Calculated properties

When a C atom (in C5H14OSbSeSi; bonded to 3 H and C) of the adsorbed product of the step O-Sb(OEt)2* + Se(SiMe3)2 → O-Sb(OEt)(Se(SiMe3))* + SiMe3(OEt) (earlier: Sb(OEt)3 binds at O-H and loses OEt as EtOH) on OH-terminated α-cristobalite SiO2(101) bearing 4.9 single Si–OH groups per square nanometer (adsorbate coverage of 0.61 per nm²) is calculated with r2SCAN+rVV10 (remark: the product may have lower forms), the C–H bond length is 1.09 angstrom, the interatomic distance between bonded C atoms is 1.51 angstrom and the height relative to the topmost heavy atom of the surface before adsorption is 1.5 angstrom.